First-principles data

Compound; Case; Method; Remark; Initial-state ΔBE(In 1s) vs. the In mean in the defect-free film [eV]; In 1s binding energy shift without final-state effects, relative to the same atom in the absence of the defect [eV]
amorphous In-Ga mixed oxide with a molar In-to-Ga ratio of 2:1; "In atom (bonded to 5 O; 3.58 Å from the defect) at interstitial H (charge -1; as a hydroxyl; nearest metals Ga at 2.3 Å, Ga at 2.4 Å, In at 2.6 Å, In at 2.8 Å and Ga at 3.0 Å)"; r2SCAN; "not checked against measurements; a learned potential made the glass; it may ionize in a larger cell; metals trap two of the electrons, and in HSE06 such forms are almost never as stable as charge +1; includes a lasting rearrangement of the glass; without the cell's charged background, about 0.2 eV higher per unit of positive charge; with the core hole its sign may differ"; -0.24; 0.19
amorphous In-Zn mixed oxide with a molar In-to-Zn ratio of 2:1; "In atom (bonded to 5 O; to 6 O without the defect; 2.39 Å from the defect) at an O vacancy (charge 0; the missing O was bonded to 4 In; nearest metals In at 1.7 Å, In at 2.4 Å, In at 2.5 Å, In at 2.8 Å and Zn at 3.7 Å)"; r2SCAN; "not checked against measurements; a learned potential made the glass; includes a lasting rearrangement of the glass; with the core hole its sign may differ"; 0.23; 0.39
amorphous In-Zn oxide (In:Zn = 5:1); "In atom (bonded to 6 O; 2.78 Å from the defect) at interstitial H (charge +1; as a hydroxyl; nearest metals Zn at 2.4 Å, In at 2.6 Å, In at 2.7 Å, In at 2.8 Å and Zn at 2.8 Å)"; r2SCAN; "not checked against measurements; a learned potential made the glass; without the cell's charged background, about 0.2 eV higher per unit of positive charge; with the core hole its sign may differ"; 0.21; 0.15